First-principles data

Calculations on an isolated sheet of As2SSe2 [R-3m, no. 166] (thickness 1 layer) with LDA (remark: doubtful: it includes the strain energy of another functional's geometry) yield a formation energy of -0.14 eV atom⁻¹. With r2SCAN, we obtain for C4CaCdN4S4 [C2, no. 5] a formation energy of -0.27 eV atom⁻¹.